Computed values

Within r²SCAN, Al3FePt12 in P4/mmm is found to have an elastic constant (C11) of 340 GPa, an elastic constant (C12) of 204 GPa, an elastic constant (C13) of 202 GPa, an elastic constant (C33) of 344 GPa, an elastic constant (C44) of 118 GPa and an elastic constant (C66) of 119 GPa.